Calculated properties

We ran DFT (PBEsol) on the band of the bend of CH bonded to two C and Hf (mixed with the C-C stretch of CH bonded to two C and Hf; the 2nd highest in wavenumber of 5 such; 2 modes per cell) at the reacting site after the step O-Hf(C5H5)(NMe2)(OH)* + H2O → O-Hf(C5H5)(OH)2* + HNMe2 (earlier: HfCp(NMe2)3 binds at O-H and loses NMe2 as HNMe2, then H2O replaces the grafted group's NMe2 with OH, releasing HNMe2) on α-cristobalite SiO$_2$(101) surface with 4.9 single silanol groups per nm² (1.6 nm² supercell) (remark: not checked against measurements; the product may have lower forms; rough, from few k-points) and found that its IR band intensity per simulation cell (sum over both field directions parallel to the surface) is 1.7 km/mol.

We ran rev-vdW-DF2 on the band of the O-H stretch of hydrogen-bonded OH bonded to two Al (the 3rd highest in wavenumber of 4 such; one mode per cell) at the reacting site after the step O-H* + (O)2HfCl2* → (O)3HfCl* + HCl (earlier: HfCl4 binds at O-H and loses Cl as HCl, then the grafted group loses Cl as HCl to another O-H) on hydroxylated α-Al$_2$O$_3$(0001) surface with 15.3 bridging OH groups per nm² (1.4 nm² supercell) (remark: not checked against measurements; the product may have lower forms) and found that its absolute IR intensity A per cell (E-field perpendicular to the surface) is 0.7 km/mol.

We ran rev-vdW-DF2 on the band of the twist of SiH2 bonded to Cl and Si (one mode per cell) at the reacting site before the step SiH2Cl* → SiH* + HCl(g) (at two bonded surface atoms (Si-SiH2Cl and Si-H)) on otherwise hydrogen-covered silicon (110) face (1.3 nm² supercell) (remark: not checked against measurements) and found that its absolute IR intensity A per cell (E-field perpendicular to the surface) is 0.0 km/mol.

We ran r2SCAN+rVV10 on the band of the bend of NH bonded to two Si (the higher in wavenumber of 2 such; one mode per cell) at the reacting site before the step N-H* + Ru(EtCp)(dmpd) → N-Ru(EtCp)* + Hdmpd (dmpd = 2,4-dimethylpentadienyl) on β-Si$_3$N$_4$(0001) covered with NH$_2$ (6.0 nm⁻²) and NH (6.0 nm⁻²) (1.5 nm² supercell) (remark: not checked against measurements) and found that its absolute IR intensity A per cell (E-field perpendicular to the surface) is 9.4 km/mol.

We ran r2SCAN+rVV10 on the band of the torsion of CH3 bonded to N (3 modes per cell) at the reacting site after the step Hf(NMe2)4 → Hf(NMe2)3* + NMe2* on (2×2)-O/Ru(0001), 0.25 ML in hcp hollow sites (1.0 nm² supercell) (remark: not checked against measurements; the product may have lower forms) and found that its absolute IR intensity A per cell (E-field perpendicular to the surface) is 3.9 km/mol.

When the band of the antisymmetric C-H stretch of CH3 bonded to N (the lower in wavenumber of 2 such; 5 modes per cell) at the reacting site after the step O-H* + Hf(NMe2)4 → O-Hf(NMe2)3* + HNMe2 on AlN(10-10), with one OH on each top Al and one H on each top N (0.9 nm² cell) is calculated with DFT (PBEsol) (remark: not checked against measurements; the product may have lower forms; rough, from few k-points), the IR band intensity per simulation cell (sum over both field directions parallel to the surface) is 200 km/mol.

We ran rev-vdW-DF2 on the band of the in-plane vibration of H bonded to three Rh (the lower in wavenumber of 2 such; one mode per cell) at the reacting site before the step Et* + H* → C2H6 (earlier: C2H6 dissociates at a bond to H) on clean Rh(111) (1.0 nm² supercell) (remark: not checked against measurements) and found that its absolute IR intensity A per cell (E-field perpendicular to the surface) is 0.0 km/mol.

When the band of the up-and-down vibration of H bonded to three Mo (mixed with the in-plane vibration of H bonded to three Mo; one mode per cell) at the reacting site after the step Et* → CH2=CH2* + H* (earlier: Et is adsorbed alone) on clean Mo(110) (1.1 nm² supercell) is calculated with r2SCAN+rVV10 (remark: not checked against measurements; the product may have lower forms), the absolute IR intensity A per cell (E-field perpendicular to the surface) is 0.5 km/mol.